First-principles data

Calculations on the GaAl$_2$As$_3$(10$\bar{1}$0) surface in P6$_3$mc (6.9 Å thick film) with DFT (r2SCAN) yield an E$_{vac}$ − E$_{VBM}$ of 5.49 eV.

Calculations on a Cu atom occupying an Ir lattice site (CuIr) (site 1 of 4) in Sc$_2$HfIr$_9$ in P4/mmm (1 of 18 replaced) with vdW-DF2 yield a D(E) averaged from about 0.4 eV below to about 0.4 eV above E$_F$ of 0.852 states/eV per atom.

With DFT (r2SCAN), we obtain for a (010) film of Ca2MnO4 (about 14 Å thick (on the ordered crystal's own axes), with Pb for the outermost Ca) a largest local spin magnetic moment μ$_{spin}$ of 2.705 Bohr magnetons.

With DFT (r2SCAN), we obtain for KPbF$_2$Br in C2/c a computed maximum gap around the Fermi energy of 4.606 eV and a computed energy of the lowest unoccupied state relative to the highest occupied state of 4.606 eV.

Calculations on HfSe$_4$ in P4/mcc with DFT (PBEsol) yield a ΔH$_f$ of -0.79 eV/atom.

With hybrid DFT (HSE06), we obtain for Sr$_3$Pd$_4$Sn$_7$ in P$\bar{1}$ a D(E) averaged from about 0.4 eV below to about 0.4 eV above E$_F$ of 0.374 states/eV per atom.

With r2SCAN+SOC, we obtain for a neutral Li interstitial in In5GaN4As2 in Cm (24-atom cell) a D(E) averaged from about 0.4 eV below to about 0.4 eV above E$_F$ of 0.091 states/eV per atom.

Calculations on a neutral Bi vacancy (VBi) in Ca$_3$Bi$_2$Sb in P$\bar{3}$1m (vs. pure elements, 36 atoms/cell) with SOGGA (remark: doubtful: it includes the strain energy of another functional's geometry) yield a formation enthalpy of 0.99 eV.

With DFT (r2SCAN), we obtain for a neutral Zn vacancy (VZn) (site 2 of 4) in YSc$_3$Zn$_8$ in P3m1 (supercell size: 36 atoms) an average nearest-neighbor outward relaxation at the defect site of 0.020 Å and a maximum atomic displacement in the host lattice of 0.227 Å.

With hybrid DFT (HSE06), we obtain for the (11-20) surface of RbScS2 in R-3m (9.5 Å film) a computed bandgap energy of 2.75 eV.

Calculations on KNaSmTaO$_5$ in P4/nmm with hybrid DFT (HSE06) (remark: doubtful: the cells may be in different spin or electronic states, so their differences needn't come from the stated change) yield a computed maximum gap around the Fermi energy of 2.702 eV and a computed energy of the lowest unoccupied state relative to the highest occupied state of 0.101 eV.

With hybrid DFT (HSE06), we obtain for the (001) surface of SrAu3Sn3 in Pmmn (9.5 Å film) (remark: doubtful: it includes the strain energy of another functional's geometry) a specific surface energy of 0.50 J/m2.

Calculations on Tl$_2$MnSnCl$_6$ in R$\bar{3}$ with DFT (r2SCAN) (remark: not the ground state) yield an a-axis lattice constant of 7.508 Å, a lattice parameter c of 17.52 Å, a density ρ of 4.631 g/cc, a mean NN distance of 2.693 Å and a smallest interatomic separation of 2.522 Å.

Calculations on a N atom occupying an O lattice site (NO) in KAlC$_2$O$_6$ in R$\bar{3}$ (x_N = 4.17%) with DFT (LDA) yield a total magnetization of the cell of 1 Bohr magnetons and a largest local spin magnetic moment μ$_{spin}$ of 0.863 Bohr magnetons.

Calculations on Ta substituting for Cu in Cu2CdSiS4 in Pmn21 (1 in 8) with DFT (r2SCAN) yield an a-axis lattice constant of 7.661 Å, a b-axis lattice constant of 6.510 Å, a lattice parameter c of 6.260 Å, a mean distance between the dopant and its 4 nearest neighbours of 2.397 Å and a lattice volume change on a per-atom basis of 2.098 %.

With r2SCAN+D3(BJ)-ATM, we obtain for WTiMo2Se8 in Cm a D(E) averaged from about 0.4 eV below to about 0.4 eV above E$_F$ of 0.327 states/eV per atom.